Calculations on a free-standing (111) slab of polar orthorhombic (Pca21) HfO2 with 5 cation layers (polar c direction, ε_∥ = -3% (biaxial), each 42 Å² cell carrying 1 extra OH⁻ on its positive surface and 1 extra H⁺ on its negative surface) with r2SCAN+rVV10 (remark: not checked against measurements) yield an average M–O_3c bond length on the positive polar face of 2.14 Å, a mean net Bader charge of O coordinated to 3 metal atoms at the positive polar face of -1.32 e, an average M–O_4c bond length on the positive polar face of 2.15 Å, a mean net Bader charge of O coordinated to 4 metal atoms at the positive polar face of -1.33 e, a d_avg(OH–cation) for 2-fold coordination at the positive polar surface of 2.21 Å and an avg. Bader partial charge of OH (bound to 2 cations, positive polar surface) of -0.69 e.
Calculations on a free-standing (-101) slab of monoclinic (P21/c) Hf0.5Zr0.5O2 with 8 cation layers (alternating Hf and Zr planes, 1 O adsorbed as peroxide on each surface per 35 Å² cell) with r2SCAN+rVV10 (remark: not checked against measurements) yield a mean cation–O bond length for 3-coordinate O on the higher-vacuum-level side of 2.10 Å, a mean atoms-in-molecules (AIM) charge per O atom bonded to 3 cations at the face whose vacuum level lies higher of -1.31 e, a mean bond length of peroxide O bound to 1 cation (at the face with the higher vacuum level) of 1.99 Å, a mean Bader charge of peroxide O bound to 1 cation (at the face with the higher vacuum level) of -0.55 e, a mean bond length of peroxide O bound to 2 cations (at the face with the higher vacuum level) of 2.23 Å and a mean Bader charge of peroxide O bound to 2 cations (at the face with the higher vacuum level) of -0.70 e.
With r2SCAN+rVV10, we obtain for a free-standing (111) slab of polar orthorhombic (Pca21) ZrO2 with 3 cation layers (polar c axis, in-plane lattice parameters relaxed, as-cut surface areas, clean surfaces, faces labeled by the as-cut polarization) (remark: not checked against measurements; the film left that phase as it relaxed, and what it became depends on the search) a mean d(M–O_3c) at the P⁻ surface of 2.15 Å, an average Bader charge of 3-fold cation-coordinated oxygen at the negatively polarized surface of -1.33 e, a mean d(M–O_4c) at the P⁻ surface of 2.20 Å and an average Bader charge of 4-fold cation-coordinated oxygen at the negatively polarized surface of -1.35 e.